DFT results

With r2SCAN+rVV10, we obtain for the reaction MoO2(acac)2 → C10H13MoO6* + H* (by C-H scission; MoO2(acac)2 = bis(acetylacetonato)dioxomolybdenum) at a full inhibitor layer of (dimethylamino)trimethylsilane (bound by SiMe3(NMe2) → SiC5H14N* + ½ H2; 2.0 per nm²) on bare Mo(110) (1.54 nm² cell) (remark: an unconfirmed saddle; the inhibitors move aside, over an unknown barrier) a Bader charge of the reacting Mo atom at the transition state of 0.20 e, a Bader charge of the reacting C atom at the transition state of -0.21 e and a Bader charge of the reacting H atom at the transition state of -0.13 e.